We ran optB88-vdW on GaIn2Ru6Nb3 (No. 71) (remark: doubtful: it includes the strain energy of another functional's geometry) and found that its energy relative to the composition-weighted average of NbRu2Ga and NbRu2In in their Fm-3m forms is 6.246 meV/atom.